Simulation summary

* cubic Dy₂O₃, interstitial N: HSE06 (remark: the guest may have taken a host atom's site) nearest-neighbour N–Dy distance, charge state -3 2.14 Å